Simulation summary

Within r²SCAN, MnAu<sub>6</sub>Al [I4/mmm, no. 139] is found to have a magnetization M of 0.52 μB/atom.

Cs<sub>3</sub>LaAc<sub>2</sub>O<sub>6</sub> [C2/m, no. 12] was studied in r²SCAN, where its E_above_hull equals 6 meV atom⁻¹, its atomization energy per atom equals 5.26 eV per atom, its calculated density equals 6.74 g/cm3 and its E<sub>form</sub> (SOC) equals -2.751 eV per atom.

Ba2Co2Ge2C [P-1] was studied in r²SCAN, where its mean ε2 over 800–2500 nm (interband only, no Drude term) equals 21.

Within r2SCAN+U, Cs<sub>2</sub>NaV<sub>3</sub>F<sub>12</sub> [R-3, no. 148] is found to have a magnetic polarization J of 0.24 T.

Within r²SCAN, Pr2Ti2O5S2 [I4/mmm] is found to have a praseodymium 5d occupation number per atom of 1.6, a VBM-referenced center of mass of the occupied Pr 5d partial DOS of -3.29 eV, a titanium 3d occupation number per atom of 2.0, a VBM-referenced center of mass of the occupied Ti 3d partial DOS of -4.51 eV, an oxygen 2p occupation number per atom of 4.9 and a VBM-referenced center of mass of the occupied O 2p partial DOS of -3.68 eV.

Within HSE06, MgCdGe<sub>2</sub>O<sub>6</sub> [C2/c, no. 15] is found to have a calculated minimum direct energy gap of 3.92 eV and a calculated band-gap energy (incl. SOC) of 3.73 eV.

Within r²SCAN, Au<sub>3</sub>Zn<sub>13</sub> [Amm2, no. 38] is found to have an electronic density of states at the Fermi level N(E<sub>F</sub>) of 0.32 per eV per atom.

Zn<sub>3</sub>Ga<sub>2</sub>Sn [C2/m, no. 12] was studied in r²SCAN, where its width of the hyperbolic region equals 0.00 eV and its mean ε2 over 800–2500 nm (interband only, no Drude term) equals 85.

La<sub>3</sub>WN<sub>5</sub> [I4/mcm, no. 140] was studied in HSE06, where its calculated electronic band gap equals 1.61 eV.

Within r2SCAN+rVV10, CsGaBr3 [P21/c] is found to have an electron effective mass m* of 1.70 m_0.

Within r2SCAN+rVV10 shifted to the HSE06 gap, C<sub>10</sub>H<sub>6</sub>AgNO<sub>2</sub> [C2/c, no. 15] is found to have a direct absorption edge (α = 1 μm⁻¹) of 3.66 eV, a calculated absorption edge offset above E<sub>g</sub> of 0.68 eV, a direct absorption edge (α = 10 μm⁻¹) of 4.15 eV, a direct contribution to the absorption coefficient at 589 nm of 0.00 per μm and an ideal PCE at 0.5 μm absorber thickness (direct transitions only) of 1.8 %.

Within r2SCAN+rVV10, Pa<sub>2</sub>Se<sub>4</sub>I [Ima2, no. 46] is found to have a closest Pa–Se contact distance of 2.77 Å and a closest Pa–I contact distance of 3.15 Å.

Ti5Fe4Sb4 [R3m] was studied in r²SCAN, where its second-order elastic constant C<sub>11</sub> equals 188 GPa, its second-order elastic constant C<sub>12</sub> equals 73.9 GPa, its second-order elastic constant C<sub>13</sub> equals 57.4 GPa, its second-order elastic constant C<sub>33</sub> equals 190 GPa, its second-order elastic constant C<sub>44</sub> equals 67.2 GPa and its second-order elastic constant C<sub>14</sub> equals 4.4 GPa.

C13H10BrN5O8 [P1] was studied in r2SCAN+rVV10, where its energy offset between the first and second valence bands equals 0.22 eV.

Pd2ZnIn2 [P-3m1] was studied in r²SCAN, where its ΔH<sub>f</sub> equals -0.53 eV per atom.

Within r²SCAN, FePt<sub>2</sub>Cu [Pmmm, no. 47] is found to have an unsigned on-site spin magnetic moment (Fe, w/ SOC) of 3.42 μB, an unsigned on-site spin magnetic moment (Pt, w/ SOC) of 0.33 μB and a total spin moment (SOC included) of 4.02 μB per formula unit.